Calculated properties

r²SCAN gives CuIr₈ in I4/mmm, no. 139 a V/N of 14.0 Å^3/atom.
PBEsol gives ordered CaPtSi₀.₇₅Ge₀.₂₅ in R3, no. 146 a V/N of 21.2 Å^3/atom.
SevenNet-0 (machine-learned potential) predicts that MoW₂Ge₂Si₄ in Fmm2, no. 42 has a V/N of 14.3 Å^3/atom.
MACE-MPA-0 (machine-learned potential) gives SnAuNiSb in P3m1, no. 156 a V/N of 20.7 Å^3/atom.